Simulation summary

Within HSE06 (relaxed in HSE06), H at an interstitial site in amorphous Sn-Zn oxide (Sn:Zn = 1:1 at. ratio) (remark: a learned potential made the glass; probably too shallow; leaves out levels buried in the valence band) is found to have a standard deviation over sites of the occupied Kohn-Sham level of H, charge -1 of 0.18 eV. Within HSE06 (relaxed in HSE06), H at an interstitial site in amorphous In-Mg-Zn oxide (In:Mg:Zn = 3:1:2 at. ratio) (remark: a learned potential made the glass; probably too shallow; leaves out levels buried in the valence band) is found to have a standard deviation over sites of the occupied Kohn-Sham level of H, charge -1 of 0.13 eV. Within HSE06, H at an interstitial site in amorphous In-Ta oxide (In:Ta = 5:1 at. ratio) (remark: a learned potential made the glass; probably too shallow; leaves out levels buried in the valence band) is found to have a standard deviation over sites of the occupied Kohn-Sham level of H, charge -1 of 0.21 eV. H at an interstitial site in amorphous In-Si oxide (In:Si = 5:1 at. ratio) was studied in HISS (remark: a learned potential made the glass; leaves out levels buried in the valence band), where its standard deviation over sites of the occupied Kohn-Sham level of H, charge -1 equals 0.26 eV.